Simulation summary

We ran PET-OMat-S (machine-learned potential) on Mn3PtCu2Sb3 (P3m1) and found that its formation energy from the elements is -0.1 eV atom⁻¹. When CaMgSn2 (P4/mmm) is calculated with optB88-vdW, the formation energy from the elements is -0.5 eV atom⁻¹. We ran GGA-PBEsol on CoFe (R-3m) and found that its formation energy from the elements is 0.1 eV atom⁻¹. We ran DFT-LDA on TaMnNiAl (F-43m) and found that its formation energy from the elements is -0.3 eV atom⁻¹. We ran DFT-LDA on ordered Zr0.5Hf0.5O2 (I-4m2) and found that its formation energy from the elements is -3.8 eV atom⁻¹. When ordered In0.2Ga0.8 (P4/nbm) is calculated with MACE-MPA-0 (machine-learned potential) (remark: doubtful: it relaxed to a cell whose proportions differ from the given one's by over 8%), the formation energy from the elements is 0.0 eV atom⁻¹. When GeTiO4 (P312) is calculated with r²SCAN, the formation energy from the elements is -2.5 eV atom⁻¹. When ordered In0.5Ga0.5Sb0.5As0.5 (Cm) is calculated with r²SCAN, the formation energy from the elements is -0.3 eV atom⁻¹. When Sm2Te3 (Pnma) is calculated with PET-OMat-S (machine-learned potential), the formation energy from the elements is -1.5 eV atom⁻¹. We ran PBE+U on MgMn3Zn4O8 (Cm) and found that its formation energy from the elements is -2.0 eV atom⁻¹. When BaGdSi4N7 (P6_3mc) is calculated with PBE+U, the formation energy from the elements is -1.4 eV atom⁻¹. When CuBiNF (P3m1) is calculated with WC, the formation energy from the elements is -0.2 eV atom⁻¹.